DFT (r2SCAN) gives an B atom replacing Si at the coincident-lattice interface between tetragonal WSi2(110) and the Si-terminated (111) face of 3C-SiC (solute coverage 1 atom per 0.71 nm², 4:9 coincidence cell, 0.2° rotation, SiC strained -1.7% and -2.5%) (remark: not checked against measurements; an idealized interface, with no sites tried inside the SiC; includes a transfer of charge that parted faces wouldn't have) a free-surface segregation energy from a substitutional site in bulk WSi2 (negative if bound) (solute on the SiC fracture surface) of -0.87 eV.